First-principles data

ordered Zn₀.₄Cd₀.₂Hg₀.₄Se₀.₄Te₀.₆ (P1), 59% unlike-species pairs, P1 ordering by PBEsol+D3 (remark: doubtful: it includes the strain energy of another functional's geometry) → relative energy taking the Cm atomic ordering with 54% unlike-species pairs as zero -0.414 meV per atom